Simulation summary

Mg2ZrRh4Ga [P4/mmm] by DFT (r2SCAN) -> electrons per atom (filled shells, Zr 4d) 2.9, band centre from the Fermi level (filled shells, Zr 4d) -3.04 eV, electrons per atom (filled shells, Rh 4d) 8.6, band centre from the Fermi level (filled shells, Rh 4d) -2.56 eV, electrons per atom (filled shells, Ga 4s) 1.2, band centre from the Fermi level (filled shells, Ga 4s) -7.25 eV
Zr₂Pd₂P₃ [C2/m] by DFT (r2SCAN) -> resistivity times mean free path along worst axis 39.6 ×10⁻¹⁶ Ω m²
Fe₃Ni₇ [C2/m] by DFT (r2SCAN) -> mean Bader basin volume (Fe) 10.3 Å³, mean Bader basin volume (Ni) 11.2 Å³
SrYScTe₄ [P2/m] by r2SCAN+rVV10 shifted to the HSE06 gap -> refractive index at 589 nm (nearly perpendicular to the ab plane) 3.03, refractive index at 589 nm (along b) 3.55, refractive index at 589 nm (at 7° from a) 4.15
C₈H₂₄AsGaSi₂ [P-1] by r2SCAN+rVV10 -> electrons per atom (filled shells, As 4s) 1.4, band centre from the valence band top (filled shells, As 4s) -9.73 eV, electrons per atom (filled shells, As 4p) 3.8, band centre from the valence band top (filled shells, As 4p) -1.58 eV, electrons per atom (filled shells, H 1s) 0.6, band centre from the valence band top (filled shells, H 1s) -4.73 eV
Y₂CoIrAl [Imm2] by DFT (r2SCAN) -> sizes of spin moments (with spin-orbit coupling, Co) 1.20 μB, net spin moment (with spin-orbit coupling) 0.96 μB per formula unit
Ag7O8(NO3) [Fmm2] by DFT (r2SCAN) -> nearest neighbours (N–O) 1.25 Å, nearest neighbours (Ag–O) 2.05 Å
La2Ru3Ge5 [Ibam] by DFT (r2SCAN) -> field gradient Vzz (La) 4.03 ×10²¹ V/m², field gradient's asymmetry (La) 0.85, quadrupole coupling size (La) 20.1 MHz, highest NQR line (La) 3.97 MHz